DFT results

DFT (r2SCAN) predicts that ZrTi<sub>3</sub>Sb<sub>2</sub>P<sub>2</sub> (P3m1, no. 156) has a lightness (L*) of 73, a CIE 1976 a* coordinate of 3, a CIELAB b* of -2 and a CIELAB chroma C* of 3.
DFT (r2SCAN) predicts that the Mg-In-Bi compound Mg<sub>3</sub>In<sub>12</sub>Bi (P4/mmm, no. 123) has a lightness (L*) of 96, a CIE 1976 a* coordinate of 0.00, a CIELAB b* of 1 and a CIELAB chroma C* of 1.
DFT (r2SCAN) predicts that the La-Zn-Ga compound La<sub>6</sub>ZnGa<sub>5</sub> (Immm, no. 71) has a lightness (L*) of 83, a CIE 1976 a* coordinate of -5, a CIELAB b* of 1 and a CIELAB chroma C* of 5.
r2SCAN+rVV10 gives Ca<sub>2</sub>YMgTe<sub>4</sub> (calcium yttrium magnesium telluride) (P2/m, no. 10) a lightness (L*) of 49, a CIE 1976 a* coordinate of 0.00, a CIELAB b* of -10 and a CIELAB chroma C* of 10.
DFT (r2SCAN) predicts that Pd<sub>4</sub>Cu<sub>3</sub>Sb<sub>2</sub> (palladium copper antimonide) (C2/m, no. 12) has a lightness (L*) of 77, a CIE 1976 a* coordinate of 0.00, a CIELAB b* of 2 and a CIELAB chroma C* of 2.
DFT (r2SCAN) gives the Pd-Au-Zn compound Pd<sub>2</sub>Au<sub>2</sub>Zn (C2/m, no. 12) a lightness (L*) of 80, a CIE 1976 a* coordinate of 1, a CIELAB b* of 5 and a CIELAB chroma C* of 5.
DFT (r2SCAN) gives LaScSn6 (P4/mmm) a lightness (L*) of 88, a CIE 1976 a* coordinate of -1, a CIELAB b* of 3 and a CIELAB chroma C* of 3.
DFT (r2SCAN) gives Ca<sub>2</sub>PdH<sub>6</sub> (calcium palladium hydride) (I4/mmm, no. 139) a lightness (L*) of 83, a CIE 1976 a* coordinate of -10, a CIELAB b* of 30 and a CIELAB chroma C* of 31.